First-principles data

Calculations on the vacancy-oxygen pair (V<sub>Al</sub>–O<sub>i</sub>) in orthorhombic Al<sub>3</sub>Ni (space group Pnma, #62) (aluminum vacancy on the 8d site) with RPBE + defect scattering theory (remark: not checked against measurements; only metastable, as the same atoms are lower as a pair; another form has nearly the same energy) yield a residual resistivity in the dilute limit (averaged over directions) of 36.5 μΩ cm per at.%.
With HSE06 on r²SCAN geometries, we obtain for a Zn atom (neighbours O at 1.89, 1.98, 2.01 and 2.18 Å; nearest metal Zn at 2.92 Å; 4.2 Å from the defect) at an O vacancy holding one H (charge 0; as H on metal; the missing O was bonded to 2 Ga and 1 Zn; nearest metals Ga at 1.8 Å, Ga at 1.8 Å, Zn at 2.2 Å, Ga at 3.0 Å and Zn at 3.1 Å) in amorphous GaZnO_x (Ga/Zn = 2/1) (remark: a learned potential made the glass; this form is never the stable one in HSE06) a net s spin on the atom (in its PAW sphere) of 0.004 electrons, a net p spin on the atom (in its PAW sphere) of 0.000 electrons and a net d spin on the atom (in its PAW sphere) of 0.003 electrons.
With rev-vdW-DF2, we obtain for the reaction TiCpCl3* + SiCl3* → TiCpCl2* + SiCl4* on Si/Ti-terminated C54-TiSi2(131) (axes a < b < c) (remark: this method puts whole depositions too far uphill) a reaction energy (each species adsorbed separately) of 1.05 eV.
Calculations on an N dangling bond (backed by two Si) with Se in place of the N (charge 0; 5.6 Å into the amorphous Si3N4 from the interface; nearest its centre are Se at 0.0 Å, Si at 2.2 Å and Si at 2.2 Å) in a stack of Si<sub>3</sub>N<sub>4</sub> capped with SiO<sub>2</sub> with PBEsol on HSE06 geometries (remark: atoms' shifts narrowly missed their lab check; one small model of the interface) yield an initial-state N 1s binding-energy shift caused by the defect (one atom 3.7 Å from the defect's centre) of 0.05 eV.